Calculated properties

Crystal  Space group  Functional  Shear modulus μ [GPa]  Tensile modulus [GPa]  Transverse contraction ratio  D_calc [g/cm³]  Bulk modulus under hydrostatic loading [GPa]  Universal anisotropy
Sr₂Pt₂Sn₃  C2/m  r²SCAN  27.0  71.0  0.32  8.72  62.5  0.55
Y₂Au₆Si₃  P6̄2m  r²SCAN  28.4  78.7  0.38  11.3  112  0.59
Sr₂Co(SeO₃)₂Cl₂  P2₁/c  r2SCAN+U  27.8  72.1  0.30  4.35  58.2  0.69
SrPd₂PtAs  P4/nmm  r²SCAN  40.9  109  0.33  9.68  105  0.41